DFT results

Ti3C2V (P63/mmc) by r²SCAN → density of states within about 0.4 eV of the Fermi level 0.698 states/eV per atom
In5Tl3S4 (P3m1, #156) by r²SCAN → density of states within about 0.4 eV of the Fermi level 0.188 states/eV per atom, highest zone-centre vibration of the computed cell 212.6 cm⁻¹, energy of mixing from In2S and Tl2S in the P-3m1 structure -8.213 meV/atom
Ti3V3C2N4 (P3m1) by HSE06 → density of states within about 0.4 eV of the Fermi level 0.324 states/eV per atom
AuGeSeS2 (C2/m, #12) by optB88-vdW → density of states within about 0.4 eV of the Fermi level 0.479 states/eV per atom
Sc4YLa3Sb4 (I4mm, #107) by HSE06 → density of states within about 0.4 eV of the Fermi level 0.681 states/eV per atom
Al8Pt3Hg (Pm-3m, #221) by r2SCAN+rVV10 (remark: doubtful) → density of states within about 0.4 eV of the Fermi level 0.387 states/eV per atom
AuPt5Y4Ca2 (I4/mmm, #139) by optB88-vdW → density of states within about 0.4 eV of the Fermi level 0.527 states/eV per atom
Nb3GaC2 (P63/mmc) by GGA-PBEsol → density of states within about 0.4 eV of the Fermi level 0.303 states/eV per atom, shear modulus (Hill average) 143.3 GPa, Young's modulus (Hill average) 353.6 GPa, elastic constant C11 415.0 GPa, elastic constant C12 116.8 GPa, elastic constant C13 143.5 GPa
PdCuBa4O6 (C2/m, #12) by mTASK → density of states within about 0.4 eV of the Fermi level 0.147 states/eV per atom
TiW3Si8 (P4/mmm, #123) by r²SCAN → density of states within about 0.4 eV of the Fermi level 0.204 states/eV per atom
B2 ZrRu (Pm-3m) by GGA-PBEsol → density of states within about 0.4 eV of the Fermi level 0.378 states/eV per atom, highest zone-centre vibration of the computed cell 228.2 cm⁻¹
Sn4Ge2Si3C3 (Cm, #8) by PBEsol+D3 → density of states within about 0.4 eV of the Fermi level 0.190 states/eV per atom
NbHfSi4C6 (Cm, #8) by GGA-PBEsol → density of states within about 0.4 eV of the Fermi level 0.298 states/eV per atom
Rh5Mo3 (Amm2, #38) by GGA-PBEsol → density of states within about 0.4 eV of the Fermi level 0.781 states/eV per atom, shear modulus (Hill average) 158.7 GPa, Young's modulus (Hill average) 404.7 GPa, Poisson's ratio (Hill average) 0.275, longitudinal speed of sound in a polycrystal 6.562 km/s, transverse speed of sound in a polycrystal 3.655 km/s
AlB2-type zirconium diboride by TM → density of states within about 0.4 eV of the Fermi level 0.103 states/eV per atom
TaTi2Mo9 (Immm) by r2SCAN+SOC → density of states within about 0.4 eV of the Fermi level 0.601 states/eV per atom, energy of mixing from TiMo3 and TaMo3 in the Immm structure -0.729 meV/atom
AlB5P5As (Pm, #6) by AM05 → density of states within about 0.4 eV of the Fermi level 0.060 states/eV per atom
Cu4SnAs10 (R3m), on the lattice of Cu4SnP10 by r²SCAN → density of states within about 0.4 eV of the Fermi level 0.134 states/eV per atom
Pd2NiNb3Ti6 (Cmmm, #65), +1.12% shear, axes [100] and [001] by optB86b-vdW → density of states within about 0.4 eV of the Fermi level 1.068 states/eV per atom
HfZrZnIn (I4/mmm) by OFR2 → density of states within about 0.4 eV of the Fermi level 0.771 states/eV per atom
L11 PdAg (R-3m) by BLYP → density of states within about 0.4 eV of the Fermi level 0.494 states/eV per atom
NiPdZn10 (C2/m) by HISS → density of states within about 0.4 eV of the Fermi level 0.201 states/eV per atom
Ga2In2N3As (Cm, #8) by OFR2 → density of states within about 0.4 eV of the Fermi level 0.116 states/eV per atom
Ni2FeTe3 (R-3c, #167) by r2SCAN+rVV10 → density of states within about 0.4 eV of the Fermi level 0.758 states/eV per atom, spin polarisation near the Fermi level -19.75 %, largest spin moment on one atom 2.924 μB
V2ZrHf3N6 (P-6m2, #187), at the lattice parameters of Hf3ZrNb2N6 by GGA-PBEsol → density of states within about 0.4 eV of the Fermi level 0.537 states/eV per atom
Co3MnSe4 (P-43m, #215) by v2-sregTM (remark: doubtful: the run may have ended in a false, metastable or unconverged electronic or spin state) → density of states within about 0.4 eV of the Fermi level 0.993 states/eV per atom, spin polarisation near the Fermi level -9.20 %, largest spin moment on one atom 3.274 μB
AuK2BrCl3 (Amm2, #38) by r²SCAN (remark: doubtful: a missing or small moment may come from starting with too little spin, or none) → density of states within about 0.4 eV of the Fermi level 0.329 states/eV per atom
Nb6Pt3CuNi2 (C2/m) by rev-vdW-DF2 → density of states within about 0.4 eV of the Fermi level 0.698 states/eV per atom
Pd4ScLi3 (Im-3m, #229) by LDA → density of states within about 0.4 eV of the Fermi level 0.255 states/eV per atom, energy of mixing from ScPd and LiPd in the Pm-3m structure -68.72 meV/atom
AuAg3Sr4P2Sb2 (Imm2, #44) by HSE06 → density of states within about 0.4 eV of the Fermi level 0.035 states/eV per atom, energy of mixing from Sr2Ag2PSb and Sr2Au2PSb in the P-6m2 structure 7.074 meV/atom
NiMn2Ge (P4/mmm, #123) by LDA (VWN) → density of states within about 0.4 eV of the Fermi level 1.016 states/eV per atom, spin polarisation near the Fermi level -23.65 %, largest spin moment on one atom 2.667 μB
AlTiB4 (P6/mmm, #191), m/n superlattice, m = 1, n = 1 by GGA-PBEsol → density of states within about 0.4 eV of the Fermi level 0.236 states/eV per atom, shear modulus (Hill average) 161.3 GPa, Young's modulus (Hill average) 389.6 GPa, elastic constant C11 622.0 GPa, elastic constant C12 82.93 GPa, elastic constant C13 53.95 GPa